Simulation summary

Na₃LiPb₂O₆ (sodium lithium lead oxide) in C2/m was studied in r²SCAN, where its highest phonon frequency equals 552 cm-1, its highest longitudinal phonon frequency at gamma equals 552 cm-1, its mean phonon frequency equals 279 cm-1, its Debye temperature of the mean phonon frequency equals 535 K, its widest phonon gap equals 0 cm-1 and its zero point energy equals 51.8 meV/atom.
Within r2SCAN+rVV10, MgCdSn₂P₄ (magnesium cadmium tin phosphide) in I4̄ is found to have a highest phonon frequency of 378 cm-1, a highest longitudinal phonon frequency at gamma of 378 cm-1, a mean phonon frequency of 218 cm-1, a Debye temperature of the mean phonon frequency of 418 K, a widest phonon gap of 58 cm-1 and a zero point energy of 40.6 meV/atom.
Within r²SCAN, Al(OH)₃ in P2₁2₁2₁ is found to have a highest phonon frequency of 3614 cm-1, a highest longitudinal phonon frequency at gamma of 3614 cm-1, a mean phonon frequency of 1014 cm-1, a Debye temperature of the mean phonon frequency of 1946 K, a widest phonon gap of 1909 cm-1 and a zero point energy of 188.6 meV/atom.
Within r²SCAN, TbNbO4 in C2/c is found to have a highest phonon frequency of 843 cm-1, a highest longitudinal phonon frequency at gamma of 843 cm-1, a mean phonon frequency of 362 cm-1, a Debye temperature of the mean phonon frequency of 695 K, a widest phonon gap of 43 cm-1 and a zero point energy of 67.3 meV/atom.
LaIrO4 in P21/c was studied in r²SCAN (remark: has imaginary modes; may be too low, without LO-TO splitting), where its highest phonon frequency equals 692 cm-1.
BaIrV₂O₈ (barium iridium vanadium oxide) in P3̄ was studied in r²SCAN (remark: has imaginary modes; may be too low, without LO-TO splitting), where its highest phonon frequency equals 946 cm-1.
FeRhF₆ (iron rhodium fluoride) in R3̄ was studied in r2SCAN+U, where its highest phonon frequency equals 624 cm-1, its mean phonon frequency equals 313 cm-1, its Debye temperature of the mean phonon frequency equals 600 K, its widest phonon gap equals 81 cm-1, its zero point energy equals 58.1 meV/atom and its isochoric specific heat at 298 K equals 0.593 J/(g K).
Ba₂EuTaO₆ (barium europium tantalum oxide) in R3̄ was studied in r²SCAN, where its highest phonon frequency equals 794 cm-1, its mean phonon frequency equals 265 cm-1, its Debye temperature of the mean phonon frequency equals 508 K, its widest phonon gap equals 109 cm-1, its zero point energy equals 49.2 meV/atom and its isochoric specific heat at 298 K equals 0.300 J/(g K).
Within r²SCAN, K4Be3O5 in C2/c is found to have a highest phonon frequency of 1204 cm-1, a highest longitudinal phonon frequency at gamma of 1204 cm-1, a mean phonon frequency of 390 cm-1, a Debye temperature of the mean phonon frequency of 749 K, a widest phonon gap of 66 cm-1 and a zero point energy of 72.6 meV/atom.
Within r²SCAN, Y₂Zr₂O₇ (yttrium zirconium oxide) in C2/m is found to have a highest phonon frequency of 909 cm-1, a highest longitudinal phonon frequency at gamma of 909 cm-1, a mean phonon frequency of 336 cm-1, a Debye temperature of the mean phonon frequency of 644 K, a widest phonon gap of 68 cm-1 and a zero point energy of 62.5 meV/atom.
BaZn(BO₃)F in P6̄ was studied in r²SCAN, where its highest phonon frequency equals 1348 cm-1, its highest longitudinal phonon frequency at gamma equals 1348 cm-1, its mean phonon frequency equals 407 cm-1, its Debye temperature of the mean phonon frequency equals 780 K, its widest phonon gap equals 301 cm-1 and its zero point energy equals 75.7 meV/atom.
Within r2SCAN+rVV10, Ba₃SnO (barium tin oxide) in Imma (remark: has imaginary modes; may be too low, without LO-TO splitting) is found to have a highest phonon frequency of 304 cm-1.
Within r²SCAN, BaTeF₆ in Fdd2 is found to have a highest phonon frequency of 628 cm-1, a mean phonon frequency of 239 cm-1, a Debye temperature of the mean phonon frequency of 458 K, a widest phonon gap of 66 cm-1, a zero point energy of 44.4 meV/atom and an isochoric specific heat at 298 K of 0.457 J/(g K).
Bi₂SnSe₄ (bismuth tin selenide) in R3̄m was studied in r2SCAN+rVV10, where its highest phonon frequency equals 179 cm-1, its mean phonon frequency equals 99 cm-1, its Debye temperature of the mean phonon frequency equals 190 K, its widest phonon gap equals 0 cm-1, its zero point energy equals 18.4 meV/atom and its isochoric specific heat at 298 K equals 0.200 J/(g K).
K₂Ni₃S₄ (potassium nickel sulfide) in Fddd was studied in r²SCAN, where its highest phonon frequency equals 380 cm-1, its mean phonon frequency equals 207 cm-1, its Debye temperature of the mean phonon frequency equals 397 K, its widest phonon gap equals 17 cm-1, its zero point energy equals 38.5 meV/atom and its isochoric specific heat at 298 K equals 0.531 J/(g K).
Fe₂MoO₄ (iron molybdenum oxide) in C2/m was studied in r2SCAN+U, where its highest phonon frequency equals 684 cm-1, its mean phonon frequency equals 347 cm-1, its Debye temperature of the mean phonon frequency equals 665 K, its widest phonon gap equals 29 cm-1, its zero point energy equals 64.5 meV/atom and its isochoric specific heat at 298 K equals 0.501 J/(g K).
CdS (cadmium sulfide) in P4₂/mnm was studied in r2SCAN+rVV10, where its highest phonon frequency equals 327 cm-1, its highest longitudinal phonon frequency at gamma equals 320 cm-1, its mean phonon frequency equals 172 cm-1, its Debye temperature of the mean phonon frequency equals 330 K, its widest phonon gap equals 21 cm-1 and its zero point energy equals 32.0 meV/atom. Measurements on CdS (P63mc) find a zone-centre LO phonon of 305 cm⁻¹ (bulk value, Raman). Measurements on CdS (hexagonal, P63mc) find a Debye temperature of 215 K.
Within r²SCAN, Cd₃ZnS₄ (cadmium zinc sulfide) in P4̄3m is found to have a highest phonon frequency of 310 cm-1, a highest longitudinal phonon frequency at gamma of 307 cm-1, a mean phonon frequency of 182 cm-1, a Debye temperature of the mean phonon frequency of 349 K, a widest phonon gap of 72 cm-1 and a zero point energy of 33.8 meV/atom.
α-Ca(BH₄)₂ in Fddd was studied in r²SCAN (remark: has imaginary modes), where its highest phonon frequency equals 2486 cm-1 and its highest longitudinal phonon frequency at gamma equals 2483 cm-1.
Ba₂Si₃O₈ in P2₁/c was studied in r²SCAN, where its highest phonon frequency equals 1163 cm-1, its mean phonon frequency equals 452 cm-1, its Debye temperature of the mean phonon frequency equals 867 K, its widest phonon gap equals 140 cm-1, its zero point energy equals 84.1 meV/atom and its isochoric specific heat at 298 K equals 0.452 J/(g K).
Within r2SCAN+rVV10, BaYAgSe₂S in Cmcm is found to have a highest phonon frequency of 286 cm-1, a highest longitudinal phonon frequency at gamma of 279 cm-1, a mean phonon frequency of 135 cm-1, a Debye temperature of the mean phonon frequency of 258 K, a widest phonon gap of 7 cm-1 and a zero point energy of 25.1 meV/atom.
Ag₂Al₂SnS₆ (silver aluminum tin sulfide) in C2/m was studied in r²SCAN, where its highest phonon frequency equals 453 cm-1 and its highest longitudinal phonon frequency at gamma equals 453 cm-1.
Sm2NiMnO6 in P21/c was studied in r2SCAN+U, where its highest phonon frequency equals 670 cm-1, its highest longitudinal phonon frequency at gamma equals 660 cm-1, its mean phonon frequency equals 344 cm-1, its Debye temperature of the mean phonon frequency equals 660 K, its widest phonon gap equals 14 cm-1 and its zero point energy equals 64.0 meV/atom.
Sr₂ZnGe₂OS₆ in P4̄2₁m was studied in r²SCAN, where its highest phonon frequency equals 703 cm-1, its highest longitudinal phonon frequency at gamma equals 703 cm-1, its mean phonon frequency equals 226 cm-1, its Debye temperature of the mean phonon frequency equals 433 K, its widest phonon gap equals 190 cm-1 and its zero point energy equals 42.0 meV/atom.
RbCuGaF₆ (rubidium copper gallium fluoride) in C2 was studied in r²SCAN, where its highest phonon frequency equals 561 cm-1, its highest longitudinal phonon frequency at gamma equals 561 cm-1, its mean phonon frequency equals 258 cm-1, its Debye temperature of the mean phonon frequency equals 495 K, its widest phonon gap equals 20 cm-1 and its zero point energy equals 47.9 meV/atom.
Within r²SCAN, ZnTiN₂ (zinc titanium nitride) in P3m1 is found to have a highest phonon frequency of 744 cm-1 and a highest longitudinal phonon frequency at gamma of 742 cm-1.
ScGa2 in Imma was studied in r²SCAN, where its highest phonon frequency equals 258 cm-1, its mean phonon frequency equals 163 cm-1, its Debye temperature of the mean phonon frequency equals 314 K, its widest phonon gap equals 0 cm-1, its zero point energy equals 30.4 meV/atom and its isochoric specific heat at 298 K equals 0.383 J/(g K).
KCrV₂O₇ (potassium chromium vanadium oxide) in P2/c was studied in r2SCAN+U, where its highest phonon frequency equals 1046 cm-1, its mean phonon frequency equals 399 cm-1, its Debye temperature of the mean phonon frequency equals 765 K, its widest phonon gap equals 123 cm-1, its zero point energy equals 74.2 meV/atom and its isochoric specific heat at 298 K equals 0.655 J/(g K).
MnFeSbO6 in P42nm was studied in r2SCAN+U, where its highest phonon frequency equals 773 cm-1, its mean phonon frequency equals 408 cm-1, its Debye temperature of the mean phonon frequency equals 782 K, its widest phonon gap equals 50 cm-1, its zero point energy equals 75.8 meV/atom and its isochoric specific heat at 298 K equals 0.491 J/(g K).
InTeI in P2₁/c was studied in r2SCAN+rVV10, where its highest phonon frequency equals 198 cm-1, its highest longitudinal phonon frequency at gamma equals 198 cm-1, its mean phonon frequency equals 96 cm-1, its Debye temperature of the mean phonon frequency equals 183 K, its widest phonon gap equals 28 cm-1 and its zero point energy equals 17.8 meV/atom.
CaMg₅P₄ (calcium magnesium phosphide) in P3̄m1 was studied in r²SCAN, where its highest phonon frequency equals 411 cm-1, its highest longitudinal phonon frequency at gamma equals 411 cm-1, its mean phonon frequency equals 234 cm-1, its Debye temperature of the mean phonon frequency equals 449 K, its widest phonon gap equals 0 cm-1 and its zero point energy equals 43.5 meV/atom.
Cs₂RbPaSe₄ (cesium rubidium protactinium selenide) in P2/m was studied in r2SCAN+rVV10, where its highest phonon frequency equals 242 cm-1, its highest longitudinal phonon frequency at gamma equals 242 cm-1, its mean phonon frequency equals 98 cm-1, its Debye temperature of the mean phonon frequency equals 188 K, its widest phonon gap equals 0 cm-1 and its zero point energy equals 18.3 meV/atom.